DFT results

Q: What does PBEsol give for FeMn4Ni4 in I4/mmm (remark: not the ground state; doubtful)?
A: The density is 9.092 g/cm³, the mean distance to the nearest neighbour is 2.391 Å, the lattice constant a is 7.343 Å, the lattice constant c is 3.458 Å and the mean distance from Mn to its 12 nearest neighbours is 2.432 Å.

Q: What does HSE06 give for HfTaNbC2 in Imm2?
A: The elastic Debye temperature is 497.3 K.

Q: What does r2SCAN give for Nb3Ru4Cu in I4/mmm?
A: The energy of formation is -0.3 eV/atom.

Task: estimate the HSE06 result for RbAuICl in R3m.
Answer: calculated smallest direct gap 4.642 eV

Task: estimate the HSE06 result for Cs2SrMg2S4 in C2/m (+0.8% biaxial strain in the (001) plane).
Answer: lattice constant a 16.49 Å, lattice constant b 4.287 Å, lattice constant c 8.182 Å, density 3.226 g/cm³, mean distance to the nearest neighbour 2.744 Å and shortest distance from S to its first shell of neighbours 2.389 Å

Q: What does PBEsol give for chalcopyrite ZnSiAs2 in I-42d (at 1.5 GPa)?
A: The lowest optical phonon at the zone centre (negative if imaginary) is 69.83 cm⁻¹.

Q: What does rVV10 give for WMo3Se4Te4 in P3m1 (+1.12% shear strain between [1-100] and [11-20])?
A: The lowest optical phonon at the zone centre (negative if imaginary) is 14.92 cm⁻¹.

Q: What does LDA give for Ca4CoCuAg2N2 in I4/mmm (on the lattice of Sr4CoCuAg2N2)?
A: The net moment is 0.1 μB/atom.

Task: estimate the LDA result for GeBiTe2Se in C2 (+1% biaxial strain in the (001) plane).
Answer: volume 30 Å³/atom

Q: What does PBEsol give for Pt2PdAl in P4/mbm?
A: The elastic constant C33 is 257.2 GPa, the elastic constant C44 is 82.36 GPa, the Poisson's ratio (Hill average) is 0.372, the longitudinal speed of sound in a polycrystal is 4.499 km/s, the transverse speed of sound in a polycrystal is 2.029 km/s and the elastic Debye temperature is 278.8 K.

Q: What does PBEsol give for rutile-type ZrO2 (+3% biaxial strain in the (001) plane)?
A: The energy relative to the unstrained cell is 22.27 meV/atom and the mean in-plane stress, positive in tension is 9.264 GPa.

Q: What does OFR2 give for Sr2NbO4 in I4/mmm (+2% uniaxial strain along [110], other dimensions held)?
A: The density of states within about 0.2 eV of the Fermi level is 0.428 states/eV per atom, the energy relative to the unstrained cell is 3.451 meV/atom and the uniaxial stress, positive in tension is 3.937 GPa.